Task: estimate the transition-state theory with Eckart tunneling on ωB97M-V//ωB97X-D3(BJ) result for the gas-phase reaction MoOF4 + SiCl(OSiH3)3 → MoOClF3 + SiF(OSiH3)3 (second reactant: a molecular model of a chloride; surface modeled: silica) (remark: not checked against measurements).
Answer: log10 per-collision reaction probability (HPL, 100 °C) -14.9, log10 per-collision reaction probability (HPL, 200 °C) -13.1, log10 per-collision reaction probability (HPL, 300 °C) -11.9 and log10 per-collision reaction probability (HPL, 400 °C) -11.1

Q: What does transition-state theory with Eckart tunneling on ωB97M-V//ωB97X-D3(BJ) give for the gas-phase formation of SiCl4 and HF from SiCl3F and HCl by protonolysis (remark: this method missed its lab check on rates)?
A: The log10 per-collision reaction probability (HPL, 100 °C) is -28.2, the log10 per-collision reaction probability (HPL, 200 °C) is -23.1, the log10 per-collision reaction probability (HPL, 300 °C) is -19.7 and the log10 per-collision reaction probability (HPL, 400 °C) is -17.3.